First-principles data

Within rev-vdW-DF2, gaseous Mo(C8H10)(CO)3 (C8H10 has SMILES Cc1cccc(C)c1) (from the crystal with space group P21/m, 2 formula units per primitive cell, hypothetical packing copied from the Cr analogue) is found to have a permanent electric dipole moment (μ) of 6.87 D, a lowest harmonic frequency ω_min of 15 cm⁻¹ and a mean r(Mo–C) of 2.234 Å.
substitutional N at the O site in amorphous InGaZnO4 quenched at 3 K/ps (in place of an O atom that had two Ga neighbors at 1.84 and 1.86 Å and one In neighbor at 2.20 Å) was studied in r²SCAN (remark: a learned potential made the glass; not checked against measurements, and a related check on crystals missed; a single hole may be bound too weakly; one site in one model), where its (-/0) level's depth below the conduction band minimum equals 0.99 eV and its (-/0) level relative to the valence band maximum equals 0.57 eV.
Within r2SCAN on HSE06 geometries, a substitutional C impurity at the O site (C_O) in low quartz (SiO2) (charge 0, spin 1, about C1 symmetry, nucleus: O with 2 Si at 1.61 Å, 3.3 Å from the atom with the most spin) is found to have a ¹⁷O CQ of -5.19 MHz and a ∫(ρ↑ − ρ↓) dV over the atom's Voronoi cell of 0.013 electrons.
Within LDA on r2SCAN+rVV10 geometries, a Pca2_1 ZrO2 (010) slab in vacuum (2 cation layers) (polar c axis, 2 O replaced with F (2 F per O) on each face of a 27 Å² surface cell) (remark: not checked against measurements; the film left that phase as it relaxed, and what it became depends on the search; rough, as the bare film leaves this phase) is found to have a reaction energy relative to the bare film per O replaced by 2 F, consuming HF and releasing H2O (negative if favorable) of -2.538 eV.
Within RPBE on rescaled rev-vdW-DF2 geometries, S substituting for one Ru atom at a depth of 2.1 Å in Ru(0001) (remark: the same calculation in rev-vdW-DF2 missed its lab check on pure metals) is found to have a substitution energy ΔE_sub (S reservoir: H2S gas minus H2, Ru reservoir: solid Ru) of 2.28 eV and a solute segregation energy (zero at the corresponding site 4.2 Å deep, negative where this site is more stable) of -0.06 eV.
The band of the umbrella of SiH3 bonded to Si (one mode per cell) at the reacting site before the step SiH3* → SiH* + H2(g) (at two bonded surface atoms (Si-SiH3 and Si-H)) on Si(110) covered with hydrogen except at the reacting site (simulation cell of 1.3 nm²) was studied in r2SCAN+rVV10, where its harmonic frequency ω equals 868 cm⁻¹ and its harmonic frequency with H replaced by D equals 642 cm⁻¹.
Within GGA-PBEsol, zb-AlN:Yb with Yb on 33.3% of cation sites (0 GPa, Al32Yb16N48 quasirandom supercell, single configuration) (remark: not checked against measurements) is found to have an energy above the wurtzite phase of 95.3 meV per formula unit.
Within r²SCAN, a regular Si-Si bond near the interface of SiO2 on Si0.5Ge0.5(001) strained to Si (1.6 Å into the Si0.5Ge0.5 from interface 1, at a site bonded to 1 Ge + 1 O + 2 Si) (remark: one site in one model; shallow levels aren't counted) is found to have a defect charge q stable over the whole Si0.5Ge0.5 bandgap of 0.00 e.
Within r2SCAN+rVV10, a 5-atom Ta cluster on Ir(111) (lowest flat-lying form) is found to have a d_min(Ta-Ta) in the cluster of 2.78 Å, a nearest-neighbour distance to surface Ir of 2.44 Å, a sum of the Bader charges of the cluster atoms of 3.99 e, a sum of the Hirshfeld spin moments of the cluster atoms of 2.4 μ_B and a cluster/support interaction energy with the isolated cluster kept at its adsorbed geometry (positive for attraction) of 25.10 eV.
Within a collision-limit estimate on CCSD(T)//PBE0-D3(BJ), the gas-phase reaction CoI → Co + I (remark: not checked against measurements; spin-orbit coupling is treated only roughly; a large T1 diagnostic) is found to have a log10 of the upper limit to the high-pressure-limit rate constant (s⁻¹) at 200 °C of -8.7, a log10 of the upper limit to the high-pressure-limit rate constant (s⁻¹) at 300 °C of -4.6 and a log10 of the upper limit to the high-pressure-limit rate constant (s⁻¹) at 400 °C of -1.7.
Intact adsorbed HfCp(NMe2)3 on bare RuAl(110) (coverage 1.00 per nm²) was studied in r2SCAN on r2SCAN+rVV10 geometries (remark: partly dissociated, with a bond stretched by over 18%; at best metastable, as a reacted form is lower), where its work function after adsorption equals 3.41 eV.
A vacancy of Si in Si2N2O in Cmc21 (net spin 0 μB at charge 0 and 1 μB at charge -1, in a metastable form at charge -1) was studied in HSE06 + one-dimensional multiphonon theory (remark: one charge is never the lowest (negative U); other routes probably dominate; such values missed their lab check badly, and real capture can be far faster), where its direct multiphonon hole capture cross-section at room temperature, charge state -1 equals 1.7e-20 cm², its direct multiphonon hole capture cross-section at 150 K, charge state -1 equals 1.7e-20 cm², its direct multiphonon hole capture cross-section at 450 K, charge state -1 equals 3.8e-20 cm², its hole trapping coefficient at room temperature via direct multiphonon emission, trap charge state -1 prior to capture equals 1.3e-13 cm³/s and its activation energy of the hole capture cross section near 300 K for charge state -1 equals 0.03 eV.